Simulation summary

ordered Mg0.125Zn0.875Se in F-43m, #216, Nb-on-Zn substitution, ordered compound, not a random alloy, Wyckoff site 4b, 4 × Se at d_avg = 2.47 Å by r2SCAN -> d_min(Nb–Se), q = +3 2.42 Å, Δr(Nb) from the lattice site, q = +3 0.04 Å, d_min(Nb–Se), q = +2 2.50 Å, Δr(Nb) from the lattice site, q = +2 0.04 Å, d_min(Nb–Se), q = +1 2.57 Å, Δr(Nb) from the lattice site, q = +1 0.03 Å